{"compound": "MgPdSn3", "space_group": "C2/m", "method": "r²SCAN", "V/N [Å3/atom]": 23.7}
{"compound": "Ba2Ca3Al3Ge4", "space_group": "P-62m", "method": "r²SCAN", "400–700 nm absorption cross section per volume of a sphere in water in the small-particle limit [μm²/μm³]": 11, "700–1350 nm absorption cross section per volume of a sphere in water in the small-particle limit [μm²/μm³]": 4.6}